* tetragonal LiPtIn₄ (space group No. 97): DFT (PBE) density 8.65 g/cm³, energy above competing phases 39 meV/atom, cohesive energy 3.03 eV/atom, states at Fermi level 0.42 per eV per atom